DFT (PBEsol) predicts that Sn replacing Au in AuPO4 (#15) (1 in 6) has a net spin moment of the cell of 1 μB and a largest spin moment on one atom of 0.448 μB.
LDA (VWN) predicts that Pb replacing Bi (8-fold site) in Bi3O4Br (#123) (1 in 12) has a net spin moment of the cell of 1 μB and a largest spin moment on one atom of 0.250 μB.
vdW-DF-C09 predicts that Si substituting for Bi (site 2 of 3) in nevskite (BiSe) (P-3m1) (5.56% Si) (remark: doubtful) has a net spin moment of the cell of 0.386 μB and a largest spin moment on one atom of 0.040 μB.
r2SCAN meta-GGA gives N replacing O (4-fold site) in WIn6O12 (#148) (4.17% N) a net spin moment of the cell of 1 μB and a largest spin moment on one atom of 0.590 μB.
r2SCAN meta-GGA gives a neutral P interstitial in Al6PAsSb4 (P1) (48-atom cell) a net spin moment of the cell of 1 μB and a largest spin moment on one atom of 0.312 μB.
DD-r2SCANH predicts that Ni substituting for Mg in zinc-blende MgSe (F-43m) (1 in 27) has a net spin moment of the cell of 2 μB and a largest spin moment on one atom of 1.640 μB.
DFT-LDA predicts that As replacing C (site 2 of 2) in K2HN3C3O3 (#63) (1 in 6) has a net spin moment of the cell of 1 μB and a largest spin moment on one atom of 0.266 μB.
DFT-LDA predicts that neutral antisite Ga on the P sublattice (next to 4 In) in GaIn2P3 (#31) (24-atom cell) (remark: doubtful) has a net spin moment of the cell of 0.000 μB.
r2SCAN meta-GGA predicts that neutral antisite Li on the Te sublattice in a sheet of Li2TeI6 (63-atom cell) has a net spin moment of the cell of 3 μB and a largest spin moment on one atom of 0.206 μB.
BEEF-vdW gives Co replacing Hg in HgTe (#154) (1 in 12) a net spin moment of the cell of 3 μB and a largest spin moment on one atom of 2.099 μB.
HSE06 hybrid DFT gives S replacing Br (site 1 of 2) in PdTl2FBr3 (#38) (1 in 12) a net spin moment of the cell of 1 μB.
DD-RSH-CAM predicts that a neutral Zn vacancy (site 2 of 3) in Zn3Sc2O6 (#160) (44-atom cell) has a net spin moment of the cell of 2 μB and a largest spin moment on one atom of 0.621 μB.